Task: estimate the r²SCAN+rVV10 result for the band of the rock of CH3 bonded to N (the highest in wavenumber of 3 such; one mode per cell) at the reacting site after the step SiMe3(NMe2) → SiMe3* + NMe2* on clean monoclinic HfO2(-111) surface (simulation cell of 1.3 nm²) (remark: the product may have lower forms).
Answer: contribution of the assigned motion to the band 74 %

Q: What does HSE06 give for a nearest-neighbor Li_Zn–V_In pair in ZnGaInO4 [#10] (ordered cation arrangement, at the In site with 6 O nearest neighbours, mean distance 2.19 Å, net magnetization 2 μB in charge state -2 and 1 μB in charge state -3) (remark: one charge is never the lowest (negative U); the pair isn't bound at some charges; from an extrapolated curve; such barriers missed their lab check, and real ones can be far lower)?
A: The classical activation energy for electron capture at charge -2, from the CC diagram is 0.02 eV, the Marcus barrier for conduction-band electron capture by the -2 charge state is 0.04 eV, the classical barrier for hole capture at charge state -3 (configuration-coordinate diagram) is 0.06 eV and the Marcus barrier for valence-band hole capture by the -3 charge state is 0.02 eV.

Q: What does r2SCAN give for SiC [#186] (4H, (10-11)[-12-10] shear, all other stress components relaxed)?
A: The volumetric strain at a shear strain of 21% is -0.3 %, the volumetric strain at a shear strain of 24.5% is -0.5 %, the volumetric strain at a shear strain of 28% is -0.9 %, the volumetric strain at a shear strain of 31.5% is -1.5 % and the volumetric strain at a shear strain of 35% is -2.4 %.

Task: estimate the PBEsol result for a 1T-PtSe2-monolayer-supported Mo5 cluster (not reacted with the substrate) (remark: the same calculation in r2SCAN+rVV10 missed its lab check; rests on an intact structure that is metastable against reacting with the surface; the flat form isn't level).
Answer: energy of the heaped or upright form less the flat-lying form -1.12 eV

Q: What does harmonic transition-state theory on optB88-vdW//rev-vdW-DF2 give for the reaction SiBr2Cl* → SiBr2* + Cl* on Si-terminated hexagonal MoSi2(10-11) (remark: the same calculation in rev-vdW-DF2 missed its lab check on barriers; the surface itself rearranges)?
A: The log10 of the forward rate constant in s⁻¹ at 200 °C is 9.4, the log10 of the forward rate constant in s⁻¹ at 300 °C is 10.0, the log10 of the forward rate constant in s⁻¹ at 400 °C is 10.4 and the base-10 logarithm of the per-site reverse rate constant in s⁻¹ at 300 °C and unit coverages is 3.0.

Task: estimate the B3LYP-D4/C-PCM result for the first intermediate in the aqueous cleavage of the Si-N bond of Si(NH2)(OH)2-NH2 (a cluster model of silicon nitride) by acid hydrolysis with H3O⁺ (3 further explicit waters, etchant at 1 mol/L, associative path; at this point: adduct).
Answer: Si–N_LG distance (LG: leaving group) 1.940 Å

Q: What does r²SCAN ΔSCF give for an N atom (bonded to 1 H at 1.04 Å and 3 Ti at 2.15 to 2.29 Å; bonded to the added H; 2.1 Å into the electrode from the electrode's outer plane) at interstitial H (2.7 Å into the electrode from the electrode's outer plane) in a stack of stack of HfO2 (monoclinic, (010) orientation) between TiN(001) electrodes with its oxygen content raised by 3.7 atoms/nm² (remark: atoms' shifts narrowly missed their lab check; one small model of the interface)?
A: The defect-induced shift in the N 1s binding energy of the same atom is 0.71 eV.

Task: estimate the r²SCAN + Landauer transport result for fluorine at a coherent Σ3 (111)[1-10] twin boundary in face-centered cubic copper (solute in place of Cu, solute density per area 6.02 nm⁻²) (remark: this method missed its lab check on pure metals' clean boundaries; the solute hardly binds there; the solute's site lies off the boundary plane; may not be converged).
Answer: ΔγGB (specific resistance change from the clean GB) 1.18 fΩ m², RA product 1.20 fΩ m², mean electron reflectance 57.3 % and Landauer conductance per unit cross-sectional area 0.4765 ×10¹⁵ S/m²

Q: What does PBEsol on HSE06 geometries give for the Ti_i defect in diamond cubic Si [#227] (charge +2, spin 1, about C3v symmetry, nucleus: Si with 4 Si at 2.35 to 2.42 Å and 1 Ti at 2.81 Å, 2.81 Å from the atom with the most spin, mean of 3 alike)?
A: The Voronoi spin population of the atom is 0.088 electrons.

Q: What does ωB97M-V//ωB97X-D3(BJ) give for the gas-phase silylation CuCl + SiH2Cl2 → Cu(SiHCl2) + HCl (remark: not checked against measurements)?
A: The ΔH_rxn at 298 K is 60.4 kJ/mol, the reaction Gibbs energy ΔrG at 100 °C and 1 bar is 59.6 kJ/mol, the reaction Gibbs energy ΔrG at 200 °C and 1 bar is 59.4 kJ/mol, the reaction Gibbs energy ΔrG at 300 °C and 1 bar is 59.2 kJ/mol and the reaction Gibbs energy ΔrG at 400 °C and 1 bar is 58.9 kJ/mol.

Q: What does r²SCAN+rVV10 give for one H2O molecule in hydrogenated amorphous silicon-carbon alloy (a-SiC:H) with 42 at.% H (model composition Si40C44H60) (solute at rest in its lowest-energy site in one amorphous cell, centred 2.37 Å from the nearest atom of the solute-free host, minimum solute–host separation r(H–H) = 1.56 Å) (remark: the glass is a bond-switching model)?
A: The atoms-in-molecules (AIM) net molecular charge is -0.05 e, the internuclear distance of the longest bond in the molecule is 0.974 Å, the largest shift in position of a host atom is 0.12 Å and the ΔE_strain of the amorphous host is 0.04 eV.

Task: estimate the LAK on r²SCAN geometries result for an In atom (bonded to 5 O; 3.96 Å from the defect) at an O vacancy (charge +2; the missing O was bonded to 1 In and 2 Ga; nearest metals Ga at 2.1 Å, Ga at 2.3 Å, Ga at 2.5 Å, In at 2.9 Å and Ga at 2.9 Å) in amorphous In-Ga-Zn oxide (In:Ga:Zn = 1:4:1) (remark: such values missed their lab check, which had only other elements; a learned potential made the glass).
Answer: ¹¹⁵In quadrupolar coupling constant C_Q -240 MHz